PET-OMATPES, in a cluster expansion on structures that the potential relaxed and DFT didn't gives Co2FeSi (Fm-3m) (pair: Co Fe) (remark: or higher) a temperature of full disorder by a learned potential's cluster expansion of 4000 K.